Calculations on the gas-phase reaction ZrCl3(NC4H8) → ZrCl3 + NC4H8 (NC4H8: pyrrolidino) with CCSD(T)//PBE0-D3(BJ) (remark: not checked against measurements) yield a bond dissociation enthalpy at 298 K of 378.7 kJ/mol.
Calculations on the gas-phase reaction BMe2(OiPr) → BMe(OiPr) + Me with PBE0-D3(BJ) (remark: not checked against measurements) yield a bond dissociation enthalpy at 298 K of 414.7 kJ/mol and a reaction entropy at 298 K and 1 bar of 165 J/(mol K).
Calculations on the gas-phase reaction YF2 → YF + F with r2SCAN-D4//PBE0-D3(BJ) (remark: not checked against measurements) yield a bond dissociation enthalpy at 298 K of 637.4 kJ/mol.
Calculations on the gas-phase reaction HfMeCl3 → HfMeCl2 + Cl with CCSD(T)//PBE0-D3(BJ) (remark: not checked against measurements) yield a bond dissociation enthalpy at 298 K of 521.6 kJ/mol.
Calculations on the gas-phase reaction CrBr2 → CrBr + Br with PBE0-D3(BJ) yield a bond dissociation enthalpy at 298 K of 301.8 kJ/mol and a reaction entropy at 298 K and 1 bar of 110 J/(mol K).
With ωB97M-V//PBE0-D3(BJ), we obtain for the gas-phase reaction HfCl3(NEt2) → HfCl3 + NEt2 (remark: not checked against measurements) a bond dissociation enthalpy at 298 K of 398.1 kJ/mol, a free energy change ΔG for the reaction at 298 K, 1 bar of 344 kJ/mol, a free energy change ΔG for the reaction at 500 K, 1 bar of 306 kJ/mol and a free energy change ΔG for the reaction at 700 K, 1 bar of 269 kJ/mol.
With PBE0-D3(BJ), we obtain for the gas-phase reaction CdEt2 → CdEt + Et (remark: the same calculation in ωB97M-V missed its lab check) a bond dissociation enthalpy at 298 K of 214.9 kJ/mol and a reaction entropy at 298 K and 1 bar of 180 J/(mol K).
Calculations on the gas-phase reaction AsCl2(NHMe) → AsCl2 + NHMe with ωB97M(2)//PBE0-D3(BJ) (remark: not checked against measurements) yield a bond dissociation enthalpy at 298 K of 281.1 kJ/mol.
Calculations on the gas-phase reaction BCl3(C2H4) → BCl3 + C2H4 with PBE0-D3(BJ) (remark: this method missed its lab check; a ligand is only loosely held) yield a bond dissociation enthalpy at 298 K of 7.1 kJ/mol and a reaction entropy at 298 K and 1 bar of 102 J/(mol K).
Calculations on the gas-phase reaction Mo(OiPr)6 → Mo(OiPr)5 + OiPr with ωB97M-V//PBE0-D3(BJ) (remark: not checked against measurements) yield a bond dissociation enthalpy at 298 K of 203.6 kJ/mol, a free energy change ΔG for the reaction at 298 K, 1 bar of 139 kJ/mol, a free energy change ΔG for the reaction at 500 K, 1 bar of 93 kJ/mol and a free energy change ΔG for the reaction at 700 K, 1 bar of 49 kJ/mol.
Calculations on the gas-phase reaction Zr(CF3)(NMe2)3 → Zr(NMe2)3 + CF3 with r2SCAN-D4//PBE0-D3(BJ) (remark: not checked against measurements) yield a bond dissociation enthalpy at 298 K of 314.6 kJ/mol.
Calculations on the gas-phase reaction GaBr3(thf) → GaBr3 + THF (thf: tetrahydrofuran) with ωB97M-V//PBE0-D3(BJ) (remark: this method missed its lab check) yield a bond dissociation enthalpy at 298 K of 110.0 kJ/mol, a free energy change ΔG for the reaction at 298 K, 1 bar of 61 kJ/mol, a free energy change ΔG for the reaction at 500 K, 1 bar of 26 kJ/mol and a free energy change ΔG for the reaction at 700 K, 1 bar of -9 kJ/mol.